According to HSE06 at r2SCAN's lattice, C on Si's site next to interstitial H in diamond cubic Si (Fd-3m) (charge +1, C3v symmetry, local vibrational mode: the 3rd highest of 4, 2-fold degenerate) has a harmonic wavenumber for a supercell of 64 lattice sites of 625 cm-1.
At the rev-vdW-DF2//r2SCAN+rVV10 level, the reaction Mo(CO)5* + H2 → Mo(CO)5(H2) (which leaves the surface) on a-SiO2 (4.1 OH nm⁻²) with adsorbed Mo(CO)5 formed from Mo(CO)6 by release of CO (A = 1.45 nm² per cell) (remark: not checked against measurements; one patch of a glass that a learned potential made; the slab has a lower form) shows an activation energy Ea referenced to the adsorbed state of 0.44 eV, a transition-state energy relative to the separated reactants of 0.31 eV, an energy of the adsorbed products relative to the separated reactants of -0.03 eV, a reaction energy from the separated reactants to the separated products of 0.69 eV and a desorption energy of the gaseous by-product of 0.72 eV.
According to HISS, a peroxide center from intrinsic hole trapping (q = +2) in low-density amorphous InGaZnO4 at 4.75 g/cc (on atoms within a few Å of an O site at the top of the valence band, originally bonded to Ga at 1.85 Å, Zn at 1.99 Å, In at 2.07 Å, Fermi level at the conduction band minimum, against the perfect film) (remark: a learned potential made the glass; not checked against measurements, and a related check on crystals missed; one site in one model) has an energy required to form the defect in charge state +2 of 4.55 eV.
At the r2SCAN+rVV10 level, a C atom (bonded to 2 H, C and Al; one of 3 alike) of intact adsorbed AlEt3 on Ru(0001)-(2×2) with 0.25 ML of O in hcp sites (adsorbate coverage of 0.99 per nm²) shows a C–H bond length of 1.10 Å, a length of the C–C bond of 1.52 Å, a C–Al bond length of 2.00 Å and a height h above the top non-H atom of the adsorbate-free slab of 2.3 Å.
At the HSE06 level, ruthenium at an interstitial site in monoclinic hafnium(IV) oxide (charge +1, spin 1/2, about Ci symmetry, nucleus: Ru with 4 O at 2.06 to 2.07 Å and 2 Hf at 2.52 Å, part of the defect and with the most spin) (remark: not checked against measurements) shows an e²Qq/h for ¹⁰¹Ru of 197 MHz and a ηQ of 0.44.